When stishovite (SiO2) (No. 136) is calculated with DFT (r2SCAN), the E − E(P6222) is 132.4 meV per atom.